First-principles data

r2SCAN gives a Cl_Te center in sphalerite zinc telluride (spin-polarized, total moment 1 μB at charge state 0 and 0 μB at charge state -1) (remark: one charge is never the lowest (negative U)) a mass-weighted lattice relaxation ΔQ between the 0 and -1 charge states of 16.70 amu^½ Å and a max. atomic displacement, 0/-1 of 1.41 Å.

r2SCAN gives the Pd-doped Σ17(410)[001] symmetric tilt grain boundary in fcc Cu (solute on the Cu site 1.9 Å away from the interface plane, boundary area of 0.79 nm² per solute atom) (remark: this method missed its lab check) a solute binding energy relative to a substitutional site in bulk Cu, negative if bound of -0.04 eV.

DD-RSH-CAM predicts that an Ir_Pb center in tetragonal perovskite lead(II) titanate has a nearest-neighbour Ir–O distance, charge state -1 of 2.03 Å and an iridium displacement from the lattice site in the -1 charge state of 1.54 Å.

r2SCAN with semicore states predicts that an O atom (bonded to 1 In and 2 Zn at 1.88 to 2.07 Å) in non-crystalline In–Ga–Zn oxide with [In]:[Ga]:[Zn] = 1:3:2 (undefected host, quenched structure no. 8) (remark: such values missed their lab check; a learned potential made the glass) has an oxygen-17 quadrupolar coupling C_Q of 5.42 MHz.

rev-vdW-DF2 predicts that Si-terminated NiSi2(111) with F at the transition state for inward diffusion (F coverage 5.9 nm⁻² (3 per cell), least strongly bound atom between its lowest-energy surface and subsurface (depth ≤ 2.58 Å) sites, others stay on the surface) (remark: a whole plane shifted sideways, so it may depend on the slab's size; the saddle leads to a state with another adatom moved) has a z(F) − z(top atoms of clean surface) of -1.55 Å, a F–Si NN distance of 1.74 Å, a shortest distance from this fluorine atom to another fluorine atom of the layer of 4.07 Å and an AIM atomic charge q_F of -0.93 e.

PBEsol ΔSCF on r2SCAN+rVV10 geometries gives a surface O atom (bonded to H and Hf, and to B of the adsorbate; donating an H bond to O; 1.2 Å below the adsorbate-free surface's top heavy atom) beside intact adsorbed BMe3 on amorphous HfO2 with 6.7 OH per nm² (coverage 0.84 per nm²) (remark: its lab check passed, but had no case like this; one small patch, and a learned potential made the glass) an O 1s core-level binding energy (CLBE, from the surface's pre-adsorption vacuum level, aligned to one measured peak) of 536.00 eV and an oxygen 1s core-electron binding energy shift (ΔCEBE) from the same level in the substrate of 1.49 eV.

harmonic transition-state theory on RPBE//rev-vdW-DF2 gives the reaction Hf(NH3)Cl* → Hf(NH3)* + Cl* on Hf/N-terminated HfN(100) (remark: a lower minimum than the products' lies just after the saddle) a log10 of the site-normalized backward rate constant in s⁻¹ at unit coverages, 300 °C of 10.1.

rev-vdW-DF2 gives the reaction SiClI* → SiCl* + I* on Ni/Si-terminated NiSi(010) (axes b < a < c) (remark: not checked against measurements) a reaction energy with each species adsorbed separately of -0.35 eV.

r2SCAN+rVV10 gives a (110) BaTiO3/BaSnO3 perovskite SL (3 and 1 cation planes in turn, stress-free, space group Pmm2) (remark: not checked against measurements) an average Ba–ligand bond length of 2.850 Å, a shortest Ba bond length of 2.790 Å, an effective CN of Ba atoms of 11.9, a Δr_max(Ba) from the ideal site of 0.10 Å, an average Ti–ligand bond length of 1.955 Å and a shortest Ti bond length of 1.823 Å.

r2SCAN+rVV10 predicts that the band of the bend of SiH bonded to three Ge (2 modes per cell) at the reacting site before the step Si-H* + HfCl4 → Si-HfCl3* + HCl on Si0.5Ge0.5(100)-(2×1):H (one H bonded to each dimer atom) (simulation cell of 1.2 nm²) (remark: not checked against measurements; one random arrangement of the alloy) has an absolute IR intensity A per cell (E-field perpendicular to the surface) of 0.3 km/mol.

r2SCAN+rVV10 gives a T-phase (P42/nmc) Hf0.5Zr0.5O2 (101) film with 6 layers of metal ions and vacuum on both sides (indexed on a 3.6 × 3.6 × 5.2 Å cell, Hf and Zr in alternate planes, bare, doped with 1 La for Hf and 1 F for O per 45 Å² cell, dopants in the outermost cation layer) (remark: not checked against measurements; the doped film is only metastable) a mean effective co-ordination number of lanthanum of 6.9, an average bond length around lanthanum of 2.465 Å, a mean La Bader charge of 2.20 e, a mean count of cations coordinating F of 2, an average bond length around fluorine of 2.250 Å and a mean F Bader charge of -0.81 e.

HSE06 gives the F_O–Ti_Hf center in hafnon (hafnium(IV) silicate) (charge 0, spin 1/2, about Cs symmetry, nucleus: Ti with 7 O at 2.01 to 2.33 Å, part of the defect and with the most spin) (remark: not checked against measurements; the sign means little, as η is near 1) a C_Q(⁴⁷Ti) of -38.3 MHz and an electric field gradient asymmetry parameter of 0.98.

HSE06 predicts that substitutional vanadium on the Si site next to F in an interstitial position in 4H-carborundum in P63mc (4H polytype, charge -2, spin 1, on the hexagonal site of Si, about Cs symmetry, nucleus: F with 2 Si at 1.86 Å and 1 V at 1.92 Å, part of the defect, 1.92 Å from the atom with the most spin) (remark: in a test radical the isotropic part was over 25% off the all-electron value) has a ¹⁹F isotropic hyperfine interaction A_iso of -5.24 MHz and an axial component b of the fluorine-19 hyperfine interaction (A∥ = a_iso + 2b) of 5.70 MHz.

DD-r2SCAN predicts that the Be_Ga–Mg_Ga center in wurtzite gallium mononitride (spin-polarized, total moment 0 μB at charge state 0 and 1 μB at charge state -1) (remark: one charge is never the lowest (negative U); the spin is unsure) has a mass-weighted lattice relaxation ΔQ between the 0 and -1 charge states of 5.34 amu^½ Å and a max. atomic displacement, 0/-1 of 0.77 Å.

HSE06 predicts that extra N atom at an interstitial site near the amorphous Al2O3/amorphous InGaZnO4 interface (1.1 Å into the amorphous InGaZnO4 from interface 1, bonded to 1 Ga + 2 O at charge +3, bonded to 1 Al + 1 Ga + 1 O + 1 Zn at charge -1) (remark: one site in one model; a lower electronic state wasn't relaxed; this method missed its lab check) has an effective correlation energy U (negative for negative-U behavior), charge state +1 of 0.48 eV and an effective correlation energy U (negative for negative-U behavior), charge state 0 of 0.32 eV.

HSE06 on r2SCAN geometries gives an O atom (bonded to 2 In and 2 Zn; to 1 In and 2 Zn without the defect; 2.65 Å from the defect) at interstitial H (charge -1; as H on metal; nearest metals Zn at 1.6 Å, In at 2.0 Å, In at 2.7 Å, Zn at 2.7 Å and Zn at 2.8 Å) in a-InZnO (In:Zn = 1:1) (remark: such values missed their lab check; a learned potential made the glass; usually not the lowest form at this charge; includes a lasting rearrangement of the glass) an oxygen-17 quadrupolar coupling C_Q of 2.77 MHz.

r2SCAN gives the Mo_In–Va_In center in bixbyite diindium trioxide (at In sites with 6 O neighbors (average 2.18 Å) and 6 O neighbors (average 2.19 Å), spin moment 1 μB in the +1 charge state and 0 μB in the 0 charge state) (remark: one charge is never the lowest (negative U); this method missed its lab check) a (+1/0) CTL above the VBM of 0.39 eV and a donor ionization energy (+1/0) of 1.28 eV.

r2SCAN+rVV10 predicts that the oxygen-vacancy–hydrogen complex near the interface of amorphous-Al2O3-capped monolayer MoS2 (in the amorphous Al2O3, 1.5 Å away from interface 1) (remark: one site in one model; shallow levels aren't counted; the passivant doesn't stay bonded at the defect; includes a wider rearrangement of the stack; its depth differs with its charge) has a q_stable at E_F = E_V(monolayer MoS2) of 3 e and an equilibrium charge state (E_F at the 1L-MoS2 CBM) of 1 e.

ωB97M-V/C-PCM//B3LYP-D4 predicts that the aqueous oxidation of the Si-B bond of Si(OH)3-BH3⁻ (a cluster model of boron-doped silicon) by HO2⁻ (3 further explicit waters, etchant at 1 mol/L, one-step oxidation) (remark: this method missed its lab check; the change with temperature is unreliable; continuum solvation is poor at so high a charge) has a log10 k (Eyring, per bond, k in s⁻¹, 80 °C, 1 M etchant) of -1.5.

r2SCAN with a full core hole gives an O atom (neighbours Ga at 1.83 Å (which has 4 O), Ga at 1.92 Å (4 O), Ga at 1.96 Å (3 O); 3.3 Å from the defect) at an O vacancy (charge 0; the missing O was bonded to 3 In and 1 Ga; nearest metals Ga at 1.6 Å, In at 2.1 Å, In at 2.6 Å, In at 2.6 Å and Ga at 3.6 Å) in a-InGaO (In:Ga = 1:1) (broadened by 1 eV, energy scale aligned to the experimental peak of ZnO) (remark: such values missed their lab check; a learned potential made the glass) an O K-edge XANES onset energy at σ = 0.25 Mb of 532.66 eV, a spectral centroid E_c of the oxygen K-edge absorption in the range 528 to 548 eV of 538.57 eV, an E_peak (O K-edge XAS, peak 1 of 2) of 534.5 eV and an O K-edge absorption peak energy (2nd of 2 peaks) of 537.4 eV.

TASK on r2SCAN geometries predicts that AlAs (F-43m) with Te on 1.56% of the As sites (3.4×10²⁰ cm⁻³) (periodic array of neutral dopants, at the undoped r2SCAN lattice, no spin-orbit coupling) (remark: not checked against measurements) has an E_F − E_C of 0.223 eV.

DD-RSH-CAM gives a W_Zn center in cubic zinc monosulfide a nearest-neighbour W–S distance, charge state 0 of 2.38 Å, a tungsten displacement from the lattice site in the 0 charge state of 0.12 Å, a nearest-neighbour W–S distance, charge state -1 of 2.39 Å and a tungsten displacement from the lattice site in the -1 charge state of 0.39 Å.

DD-PBE0 predicts that interstitially incorporated H in amorphous In–Ga–Sn–Zn–O (atomic ratio In:Ga:Sn:Zn = 2:1:1:2) (averaged across samples, E_F at the CBM, relative to half the H2 energy) (remark: a learned potential made the glass; the activation energy is too high, to judge by measurements on In-Ga-Zn oxides) has a ΔE_f(min) + ΔE_m(long-range) for charge state +1 of 0.49 eV.

transition-state theory with Eckart tunneling on CCSD(T)//ωB97X-D3(BJ) gives the gas-phase ligand exchange TaH(CH3)2Cl2 + AlH3 → TaH2(CH3)Cl2 + AlH2(CH3) (remark: not checked against measurements; overstated, as the saddle lies below the reactants; its basis overbinds saddles with such heavy atoms, so the barrier is probably too low) a log10 rate constant (cm3 molecule-1 s-1, 100 °C, high-P limit) of -9.7, a log10 rate constant (cm3 molecule-1 s-1, 200 °C, high-P limit) of -10.2, a log10 rate constant (cm3 molecule-1 s-1, 300 °C, high-P limit) of -10.8 and a log10 rate constant (cm3 molecule-1 s-1, 400 °C, high-P limit) of -11.2.